First-principles data

Within r2SCAN, GeS₂ (Fdd2, orthorhombic) (+1.5% shear strain between [001] and [010]) (remark: without LO-TO splitting) is found to have a highest-frequency Γ mode without LO–TO splitting of 434 cm-1.

ordered Ba₀.₅Sr₀.₅AgP (P-3m1, trigonal) (-1.2% biaxial strain in the (0001) plane) was studied in N12 (remark: without LO-TO splitting), where its highest-frequency Γ mode without LO–TO splitting equals 261 cm-1.

ordered Hf₀.₇₅Zr₀.₂₅Se₂ (C2/m, monoclinic) was studied in PBEsol (remark: doubtful: it relaxed to a cell whose proportions differ from the given one's by over 8%; without LO-TO splitting), where its highest-frequency Γ mode without LO–TO splitting equals 244 cm-1.

ZnAsS3 (C2/m) was studied in PET-MAD-S 1.6+D3(BJ) (machine-learned potential) (remark: without LO-TO splitting), where its highest-frequency Γ mode without LO–TO splitting equals 427 cm-1.

SnPbSTe (C2/m, monoclinic) was studied in PBEsol (remark: without LO-TO splitting), where its highest-frequency Γ mode without LO–TO splitting equals 172 cm-1.

Within r2SCAN, SrMg₂SbBi (P3m1, trigonal) (remark: without LO-TO splitting) is found to have a highest-frequency Γ mode without LO–TO splitting of 240 cm-1.

L12 ZrAl3 (Pm-3m) (at 6 GPa) was studied in SevenNet-0 (machine-learned potential) (remark: without LO-TO splitting), where its highest-frequency Γ mode without LO–TO splitting equals 302 cm-1.

KNa2P (Pmmn) (+1.5% biaxial strain in the (001) plane) was studied in HSE06 (remark: without LO-TO splitting), where its highest-frequency Γ mode without LO–TO splitting equals 231 cm-1.

Sc4Ti2MgZnN2 (I4/mmm) was studied in r2SCAN (remark: without LO-TO splitting), where its highest-frequency Γ mode without LO–TO splitting equals 541 cm-1.

Within PET-OMAD-S+D3(BJ) (machine-learned potential), ordered In₀.₂Al₀.₈As₀.₄Sb₀.₆ (Cm, monoclinic) (remark: without LO-TO splitting) is found to have a highest-frequency Γ mode without LO–TO splitting of 351 cm-1.

Within LDA, CdI2-type GeI₂ (+0.75% biaxial strain in the (0001) plane) (remark: without LO-TO splitting) is found to have a highest-frequency Γ mode without LO–TO splitting of 177 cm-1.

Within r2SCAN, ordered In₀.₅Al₀.₂₅Ga₀.₂₅Te (P1, triclinic) (remark: without LO-TO splitting) is found to have a highest-frequency Γ mode without LO–TO splitting of 316 cm-1.

PtRh (P4/nmm, tetragonal) was studied in HSE06 (remark: without LO-TO splitting), where its highest-frequency Γ mode without LO–TO splitting equals 244 cm-1.

Within SevenNet-l3i5 (machine-learned potential), LaScCu2O2Te2 (P4mm) (remark: without LO-TO splitting) is found to have a highest-frequency Γ mode without LO–TO splitting of 405 cm-1.

Within PBEsol, Mg3Te2S (Cc) (+1.5% biaxial strain in the (001) plane) (remark: without LO-TO splitting) is found to have a highest-frequency Γ mode without LO–TO splitting of 309 cm-1.

Sr3As2 (P-3m1) was studied in r2SCAN (remark: doubtful: it relaxed to a cell whose proportions differ from the given one's by over 8%; without LO-TO splitting), where its highest-frequency Γ mode without LO–TO splitting equals 166 cm-1.

AgAuCaSr (Amm2, orthorhombic) was studied in PBEsol (remark: without LO-TO splitting), where its highest-frequency Γ mode without LO–TO splitting equals 157 cm-1.

Within PBEsol, PbCdCu₂S₂Se₂ (C2, monoclinic) (+2.4% shear strain between [010] and [100]) (remark: without LO-TO splitting) is found to have a highest-frequency Γ mode without LO–TO splitting of 287 cm-1.

GaAl3N2Sb2 (Cmm2) was studied in HISS (remark: without LO-TO splitting), where its highest-frequency Γ mode without LO–TO splitting equals 772 cm-1.

MnIrCoSi (F-43m) (at 12 GPa) was studied in SevenNet-0 (machine-learned potential) (remark: without LO-TO splitting), where its highest-frequency Γ mode without LO–TO splitting equals 299 cm-1.

NiCuAg₈ (Cmmm, orthorhombic) (-1.5% biaxial strain in the (001) plane) was studied in EAM (force field) (remark: without LO-TO splitting), where its highest-frequency Γ mode without LO–TO splitting equals 202 cm-1.

Within rVV10, AuSbO₄ (C2/c, monoclinic) (remark: without LO-TO splitting) is found to have a highest-frequency Γ mode without LO–TO splitting of 637 cm-1.

Within PBEsol, NbTiGeC (P-6m2, hexagonal) (remark: without LO-TO splitting) is found to have a highest-frequency Γ mode without LO–TO splitting of 647 cm-1.

Within PET-OMat-S (machine-learned potential), CsSbBr₆ (R-3, rhombohedral) (on the lattice of CsSbCl6) (remark: without LO-TO splitting) is found to have a highest-frequency Γ mode without LO–TO splitting of 212 cm-1.